- single Pt atom on free-standing ML 1H-WSe$_2$ with one empty Se column: HSE06+rVV10 on r2SCAN+rVV10 geometries (remark: the same calculation in r2SCAN+rVV10 missed its lab check; the saddle is unconfirmed) E$_{TS}$ − E$_{free}$ atom for penetration through the sheet -3.31 eV, transition-state energy of through-layer migration, adatom on the pristine layer as reference -0.73 eV